Computed values

Compound  System  Functional  Remark  Defect level (+3/+2) above E<sub>V</sub> of a-Hf<sub>0.5</sub>Zr<sub>0.5</sub>O<sub>2</sub> [eV]  Defect level (+2/+1) above E<sub>V</sub> of a-Hf<sub>0.5</sub>Zr<sub>0.5</sub>O<sub>2</sub> [eV]
near-interfacial V_O defect with one N atom added, a-Hf<sub>0.5</sub>Zr<sub>0.5</sub>O<sub>2</sub> on a-SiO<sub>2</sub>  1.2 Å into the amorphous Hf0.5Zr0.5O2 from interface 1  TASK  one site in one model; a metastable level in HSE06; the defect moves or rebonds away from this site; includes a wider rearrangement of the stack; its depth differs with its charge; the same calculation in HSE06 missed its lab check  2.86  1.59